Task: estimate the r²SCAN+D4 result for Si3(NH3)Cl11N (P1).
Answer: density 1.94 g/cm³

Q: What does r²SCAN+rVV10 give for ordered Rb<sub>0.5</sub>K<sub>0.5</sub>GeCl<sub>3</sub> (P2<sub>1</sub>)?
A: The density is 2.89 g/cm³, the energy above competing phases is 10 meV/atom and the cohesive energy is 3.32 eV/atom.

Q: What does DFT-PBE give for ScPt2Zn (Fm-3m) (no spin)?
A: The density is 12.79 g/cm³, the cohesive energy is 4.99 eV/atom and the states at Fermi level is 0.50 per eV per atom.

Task: estimate the r²SCAN+rVV10 result for BiCdSe2Br (C2/m).
Answer: density 6.82 g/cm³, energy above competing phases -5 meV/atom and cohesive energy 2.84 eV/atom

Task: estimate the r²SCAN+U result for FeF<sub>4</sub> (I4/mmm).
Answer: density 3.57 g/cm³ and energy above competing phases 47 meV/atom

Q: What does r²SCAN+rVV10 give for CsNaCoI4 (I-4)?
A: The density is 4.00 g/cm³, the energy above competing phases is 43 meV/atom and the cohesive energy is 2.83 eV/atom.

Task: estimate the DFT (r2SCAN) result for Cu<sub>7</sub>O<sub>8</sub> (Immm).
Answer: density 5.21 g/cm³, cohesive energy 3.99 eV/atom and states at Fermi level 0.301 per eV per atom

Q: What does r²SCAN+U give for Mn<sub>2</sub>TaO<sub>6</sub> (P4<sub>2</sub>nm)?
A: The density is 6.78 g/cm³.

Task: estimate the r²SCAN+U result for MnV<sub>2</sub>O<sub>5</sub> (Cc).
Answer: density 4.68 g/cm³ and energy above competing phases 52 meV/atom

Q: What does r²SCAN+rVV10 give for TlMn2CrO6 (Cmcm)?
A: The density is 5.52 g/cm³, the energy above competing phases is 8 meV/atom and the cohesive energy is 5.01 eV/atom.

Task: estimate the DFT (r2SCAN) result for Th<sub>3</sub>GeO<sub>4</sub> (P-3m1).
Answer: density 9.60 g/cm³, energy above competing phases 308 meV/atom, cohesive energy 7.20 eV/atom and states at Fermi level 0.03 per eV per atom

Task: estimate the r²SCAN+rVV10 result for 1T-VCl<sub>2</sub> (P-3m1).
Answer: density 3.20 g/cm³ and cohesive energy 4.29 eV/atom
In the lab, it shows a density of 3.09 g/cm³ (hexagonal) and a cohesive energy of 3.98 eV per atom (heats of formation).

Q: What does DFT (r2SCAN) give for CuCr<sub>2</sub>O<sub>4</sub> (I4<sub>1</sub>md)?
A: The density is 5.47 g/cm³, the energy above competing phases is 6 meV/atom and the cohesive energy is 5.13 eV/atom.
Experiment gives CuCr2O4 (tetragonal, I41/amd) a density of 5.4 g/cm³ (298 K).

Q: What does DFT (r2SCAN) give for K<sub>2</sub>Li<sub>14</sub>Zr<sub>3</sub>O<sub>14</sub> (Immm)?
A: The density is 3.18 g/cm³, the energy above competing phases is -16 meV/atom and the cohesive energy is 4.94 eV/atom.

Q: What does DFT (r2SCAN) give for KNaAu<sub>3</sub>In (R3m)?
A: The density is 9.28 g/cm³, the energy above competing phases is 60 meV/atom, the cohesive energy is 2.77 eV/atom and the states at Fermi level is 0.27 per eV per atom.

Q: What does DFT (r2SCAN) give for Cr3Si-type Mo<sub>3</sub>Al?
A: The density is 8.64 g/cm³, the energy above competing phases is -128 meV/atom, the cohesive energy is 5.38 eV/atom and the states at Fermi level is 0.43 per eV per atom.
In experiments on it, the density is 8.619 g/cm³ (X-ray).